When alpha-Ta2C (P-3m1) is calculated with DFT-PBE, the density of electronic states g(E) within roughly 0.4 eV on either side of the Fermi level is 0.278 states/eV per atom.
We ran DFT-r2SCAN on a sheet of InGaSe2 (P3m1) (2 layers) and found that its calculated smallest direct gap is 1.496 eV.